(CH₃)₃CNH₂ adsorbed on Mo(110) already carrying 2.7 CH₂CHCH₂ adsorbates per square nanometre, supercell area of 1.12 nm² by optB88-vdW//rev-vdW-DF2 (remark: the same calculation in rev-vdW-DF2 missed its lab check on clean surfaces) → adsorbate binding energy (negative = attractive) -1.05 eV, E_ads − E_ads(clean surface), positive if weaker 0.35 eV
cubic C (space group Fd-3m), substitutional Pt (Pt_{C}), charge -2, spin 1, about C3v symmetry, nucleus: Pt with 7 C at 1.89 to 2.52 Å, part of the defect and with the most spin by PBEsol on HSE06 geometries (remark: transition-metal guests' couplings missed their lab check; the ground state is unsure; the orbital term is left out, and may be large) → anisotropic ¹⁹⁵Pt hyperfine coupling constant b (A∥ = a + 2b) -204 MHz
H₃O⁺-assisted hydrolysis of Sc(OH)F(H₂O)–NHSc(OH)₂(H₂O) (a cluster mimicking ScN) at the Sc–N bond in water, 1 M etchant, +3 explicit H2O, hydrolytic cleavage by r2SCAN-D4/SMD//B3LYP-D4 (remark: this method missed its lab check; the metal has fewer neighbors than in many solids, so may react far more easily than its film; the metal may hold too few waters; ωB97M-V's barriers on metals are below measured ones; forms with a further bridge, which can be much lower, were left out) → maximum Gibbs energy rise from the reactants or any minimum to a later transition state at 25 °C 49.8 kJ mol⁻¹, log10 of the pseudo-first-order Eyring rate constant per bond in s⁻¹ at 25 °C and 1 mol/L etchant 4.1
monoclinic HfO2 (space group P21/c), Nb on Hf's site next to Sc on Hf's site, charge -1, spin 1/2, about C1 symmetry, nucleus: O with 3 Hf at 2.15 to 2.26 Å and 1 Nb at 2.17 Å, 2.17 Å from the atom with the most spin by HSE → smallest-magnitude principal value of the ¹⁷O hyperfine tensor 4.97 MHz, ¹⁷O A-tensor eigenvalue of intermediate magnitude 5.88 MHz, ¹⁷O A-tensor eigenvalue of largest magnitude -6.16 MHz, core-polarisation term of the isotropic ¹⁷O HFCC 1.67 MHz
CF₂O(ads) → CF₂(ads) + O(ads) on the Pt(111) surface by optB88-vdW//rev-vdW-DF2 (remark: not checked against measurements) → ΔrE for separately adsorbed species 0.50 eV
amorphous oxide of In and Zn in the atomic ratio 5:1, O atom (bonded to 3 In; 3.78 Å from the defect) at interstitial H (charge -1; as a hydroxyl; nearest metals In at 2.6 Å, In at 2.8 Å, In at 2.8 Å, In at 2.8 Å and In at 2.8 Å) by HSE06 on r2SCAN geometries (remark: such values missed their lab check; a learned potential made the glass; it may ionize in a larger cell; metals trap two of the electrons, and in HSE06 such forms are almost never as stable as charge +1; includes a lasting rearrangement of the glass) → ¹⁷O NMR quadrupolar coupling parameter C_Q 5.32 MHz
N3≡Ga• dangling bond near the SiO₂/GaN polar-face interfaces, 0.7 Å into the GaN from interface 1, the Ga face, (0001), of GaN against SiO2, total charge 0, reaction: Ga• + NH3 → Ga-NH2 + H by LC-ωPBE (remark: one path at one site in one model; the dangling bond's spin starts on another atom; the released atom ends up bonded, not free; only one step of a longer route, starting from an intermediate; not checked against measurements) → ETS − EIS 1.51 eV, reverse barrier 0.38 eV, ΔE = E_final − E_initial 1.13 eV
acetic acid adsorbed on fluorinated rutile GeO2(110), with 5.6 terminal F and 5.6 bridging F per nm², molecular adsorbate, areal density 0.93 nm⁻² by r2SCAN+rVV10 (remark: at best metastable, as a reacted form is lower in r2SCAN+rVV10) → deformation energy of the surface 0.03 eV, deformation energy of the adsorbate 0.01 eV, interaction energy of the strained adsorbate and surface in the distortion/interaction analysis -0.54 eV, nonlocal dispersion contribution to the adsorption energy -0.17 eV
amorphous phase of In-Ga-Zn-O with 1:4:1 cation stoichiometry, O atom (bonded to 1 In and 2 Ga; 3.98 Å from the defect) at interstitial H (charge -1; as H on metal; nearest metals In at 1.8 Å, In at 3.0 Å, Ga at 3.1 Å, Ga at 3.2 Å and Ga at 3.2 Å) by HSE06 on r2SCAN geometries (remark: such values missed their lab check; a learned potential made the glass; usually not the lowest form at this charge; includes a lasting rearrangement of the glass) → ¹⁷O NMR quadrupolar coupling parameter C_Q 6.90 MHz
O-vacancy–H complex near the interface of non-crystalline Al₂O₃ on SnO(001), located in SnO, interface 1 at a distance of 2.7 Å by HSE06+D3(BJ) (remark: one site in one model; includes a wider rearrangement of the stack; an unsure charge correction; the passivant doesn't stay bonded at the defect; not checked against measurements) → energy gain on capture of a free H atom (positive if bound) without change of the charge state +1 2.41 eV
splitting of surface-bound SiHCl₃ into surface-bound SiCl₃ and one hydrogen adatom on the Si termination of C54-TiSi₂(111) precovered with N(CH₃)₂ at an areal density of 3.7 nm⁻², supercell area of 1.36 nm² by rev-vdW-DF2 (remark: this method missed its lab check on clean surfaces' barriers; the barrier may be too high, as the path starts above the reactants' lowest state; the layer rearranges into a higher form than its reference, and a lower one may exist; DFT didn't follow the whole path; the clean surface's value is doubtful) → coverage-induced shift of the transition-state energy from its clean-surface value, both relative to the gas phase 1.13 eV
amorphous phase of In-Ga-Zn-O with 1:3:2 cation stoichiometry, O atom (bonded to 3 Ga and 1 Zn; 2.92 Å from the defect) at an O vacancy (charge 0; the missing O was bonded to 1 Ga and 3 Zn; nearest metals Zn at 1.2 Å, Ga at 1.4 Å, Zn at 3.0 Å, Zn at 3.2 Å and Ga at 3.2 Å) by LAK on r2SCAN geometries (remark: such values missed their lab check; a learned potential made the glass; includes a lasting rearrangement of the glass) → ¹⁷O NMR quadrupolar coupling parameter C_Q 2.70 MHz